{"compound": "ordered W0.5Mo0.5S2", "space_group": "P-3m1, trigonal", "system": "Mo_i[0], 48 atoms per supercell, pure elements as reference", "method": "PBE", "remark": "doubtful: it includes the strain energy of another functional's geometry", "E_form [eV]": 2.9}
{"compound": "CuPt-type In0.5Ga0.5As", "system": "As_Ga[0], 28 atoms per supercell, pure elements as reference", "method": "PBE", "E_form [eV]": 1.6}
{"compound": "Br3 P1 Sc2", "space_group": "P4/mmm, tetragonal", "system": "P_Br[0] (2-fold site), 24 atoms per supercell, pure elements as reference", "method": "PBE", "E_form [eV]": 2.9}
{"compound": "ordered Sn0.75Ge0.25O2", "space_group": "Cmmm, orthorhombic", "system": "V_O[0] (site 2 of 3), 24 atoms per supercell, pure elements as reference", "method": "SevenNet-0+D3(BJ) (machine-learned potential)", "E_form [eV]": 4.2}
{"compound": "Al1 N2 O1 Ta1", "space_group": "Cc, monoclinic", "system": "V_Al[0], 40 atoms per supercell, pure elements as reference", "method": "r2SCAN", "remark": "doubtful: it includes the strain energy of another functional's geometry", "E_form [eV]": 11.2}
{"compound": "Al3 As1 P2", "space_group": "P3m1, trigonal", "system": "V_Al[0] (next to 3 As and 1 P), 24 atoms per supercell, pure elements as reference", "method": "r2SCAN", "remark": "doubtful", "E_form [eV]": 4.5}
{"compound": "In3AlO6", "space_group": "R3", "system": "neutral In vacancy (site 2 of 3), 40-atom cell, from the pure elements", "method": "LDA", "E_form [eV]": 8.6}
{"compound": "C1 Mg3 Te1", "space_group": "Pm-3m, cubic", "system": "V_C[0], 40 atoms per supercell, pure elements as reference", "method": "PW91", "remark": "doubtful: it includes the strain energy of another functional's geometry", "E_form [eV]": 1.8}